DFT results

| crystal | system | functional | remark | result |
|---|---|---|---|---|
| reaction Ru(cymene)(chd)* → Ru(chd)* + cymene* on Ru(10-11) | chd: 1,3-cyclohexadiene, cymene: p-cymene | harmonic transition-state theory on r2SCAN+rVV10//rev-vdW-DF2 | the same calculation in rev-vdW-DF2 missed its lab check on barriers; the program warned about an electronic state; the path may rise further; only an estimate, as no saddle converged | log10 of the forward rate constant in s⁻¹ at 200 °C -1.7; log10 of the forward rate constant in s⁻¹ at 300 °C 0.8; log10 of the forward rate constant in s⁻¹ at 400 °C 2.6; log10 of the fraction of gas-phase collisions with the surface that lead to reaction at 300 °C 0.0 |
| decomposition of surface-bound MoOCl₃ to surface-bound MoCl₃ and O on Mo(110) with 10.7 coadsorbed CO per nm² | periodic surface cell of 1.12 square nanometres | harmonic transition-state theory on r2SCAN+rVV10//rev-vdW-DF2 | the same calculation in rev-vdW-DF2 missed its lab check on clean surfaces' barriers; an adsorbed state may be short-lived; it may split as it lands; the saddle has no imaginary mode on a rigid slab; an earlier saddle may be higher; may be too fast, as any rise to the separated fragments isn't counted | log10 of the forward rate constant in s⁻¹ at 200 °C 12.6; log10 of the forward rate constant in s⁻¹ at 300 °C 12.5; log10 of the forward rate constant in s⁻¹ at 400 °C 12.4 |
| reaction RhCp(CO)2* → Rh(CO)2* + (Cp)* on Rh(211) precovered with 7.3 CO per nm² | periodic surface cell of 1.78 square nanometres | harmonic transition-state theory on r2SCAN+rVV10//rev-vdW-DF2 | the same calculation in rev-vdW-DF2 missed its lab check on clean surfaces' barriers; the barrier may be too high, as the path starts above the reactants' lowest state; the slab's lower magnetic state isn't used; may be too fast, as any rise to the separated fragments isn't counted | log10 of the forward rate constant in s⁻¹ at 200 °C 4.1; log10 of the forward rate constant in s⁻¹ at 300 °C 5.6; log10 of the forward rate constant in s⁻¹ at 400 °C 6.5; log10(reaction probability per collision from the gas) at 300 °C, site blocking by the layer ignored 0.0 |
| the reaction Ir(CH2CHCHCH2)(Cp)* + O* → Ir(CH2CHCHCH2)* + cyclo[CH(O)CHCHCHCH]* on Ir(111) precovered with 7.4 O per nm² | 1.61 nm² cell | harmonic transition-state theory on rev-vdW-DF2 | this method missed its lab check on clean surfaces' barriers; the barrier may be too high, as the path starts above the reactants' lowest state; the path may rise further; only an estimate, as no saddle converged; may be too fast, as any rise to the separated fragments isn't counted | base-10 logarithm of the per-site forward rate constant in s⁻¹ at 200 °C and unit coverages -12.5; base-10 logarithm of the per-site forward rate constant in s⁻¹ at 300 °C and unit coverages -8.2; base-10 logarithm of the per-site forward rate constant in s⁻¹ at 400 °C and unit coverages -5.1 |
| dissociation of adsorbed CH₂N(CH₂)CH₂CH₂N into CH₂CH₂N(CH₂)CH₂* and N* on Al-terminated Ni₂Al₃(10-11) | - | harmonic transition-state theory on RPBE//rev-vdW-DF2 | - | log10 of the forward rate constant in s⁻¹ at 200 °C 0.7; log10 of the forward rate constant in s⁻¹ at 300 °C 3.0; log10 of the forward rate constant in s⁻¹ at 400 °C 4.6; log10 of the reverse rate coefficient in s⁻¹ per surface site at 300 °C, for unit coverages of the reacting species -4.7 |
| elementary step PF* → F* + P* on the (010) face of NiSi, Ni/Si termination, with axes chosen so that b < a < c | - | harmonic transition-state theory on rev-vdW-DF2 | this method missed its lab check on barriers | log10 of the forward rate constant in s⁻¹ at 200 °C 5.6; log10 of the forward rate constant in s⁻¹ at 300 °C 6.9; log10 of the forward rate constant in s⁻¹ at 400 °C 7.8; log10 of the reverse rate coefficient in s⁻¹ per surface site at 300 °C, for unit coverages of the reacting species -4.9 |
| Si₂Cl₆* → SiCl₂SiCl₃* + Cl* elementary reaction on Si-terminated CoSi₂ ((111) facet) with 3.4 cyclopentadienyl groups per nm² preadsorbed | periodic surface cell of 1.49 square nanometres | harmonic transition-state theory on RPBE//rev-vdW-DF2 | the surface itself rearranges; the search may have missed a lower arrangement of the layer; the barrier may be too low, as DFT didn't follow the whole path; may be too fast, as any rise to the separated fragments isn't counted; the reactant is unbound in this method, so this means little | log10 of the forward rate constant in s⁻¹ at 200 °C -3.3; log10 of the forward rate constant in s⁻¹ at 300 °C -0.4; log10 of the forward rate constant in s⁻¹ at 400 °C 1.6 |
| reaction SiH₃N(CH₃)₂* → N(CH₃)₂* + SiH₃* on Si-terminated tetragonal MoSi₂(112) precovered with 5.6 I per nm² | periodic surface cell of 1.24 square nanometres | harmonic transition-state theory on RPBE//rev-vdW-DF2 | the surface itself rearranges; the layer rearranges into a higher form than its reference, and a lower one may exist; the search may have missed a lower arrangement of the layer; may be too fast, as any rise to the separated fragments isn't counted; the reactant is unbound in this method, so this means little | log10 of the forward rate constant in s⁻¹ at 200 °C -1.5; log10 of the forward rate constant in s⁻¹ at 300 °C 1.0; log10 of the forward rate constant in s⁻¹ at 400 °C 2.8 |
| surface reaction RuH₂_ads → RuH_ads + H_ads on RuAl(110), Al/Ru termination | - | harmonic transition-state theory on r2SCAN+rVV10//rev-vdW-DF2 | the same calculation in rev-vdW-DF2 missed its lab check on barriers; the energy of spin polarization is rev-vdW-DF2's; the slab's lower magnetic state isn't used | log10 of the forward rate constant in s⁻¹ at 200 °C 11.0; log10 of the forward rate constant in s⁻¹ at 300 °C 11.3; log10 of the forward rate constant in s⁻¹ at 400 °C 11.6 |